adsorption of AlCl₃ on Ta-terminated θ-TaN(0001) (bare), intact molecule, surface coverage 1.12 nm^-2; rev-vdW-DF2 (remark: the same calculation in r2SCAN+rVV10 missed its lab check; counts from the monomer, though the vapour can be largely dimers; the surface is metastable, as it has a lower form; at best metastable, as a reacted form is lower in r2SCAN+rVV10); adsorption energy (negative if bound) -2.59 eV
TiBr₄ adsorbed on the α-cristobalite SiO₂ (101) surface (4.9 single silanols nm⁻²), intact molecule, surface coverage 0.61 nm^-2; HSE06-D3//r2SCAN+rVV10 (remark: the same calculation in r2SCAN+rVV10 missed its lab check); adsorption energy (negative if bound) -0.83 eV
CO on the (100)-(2×1) face of diamond with one H per dimer atom, intact molecule, surface coverage 0.99 nm^-2; ωB97M-V//r2SCAN+rVV10 (remark: not checked against measurements); adsorption energy (negative if bound) -0.12 eV
CH₃N(CH₃)CH₂CHNCH₃ on Si-terminated CoSi₂(111); optB88-vdW//rev-vdW-DF2 (remark: the same calculation in rev-vdW-DF2 missed its lab check); adsorption energy E_ads (negative = bound) -2.04 eV; formation energy relative to CH₄(g), NH₃(g) and H₂(g) 3.89 eV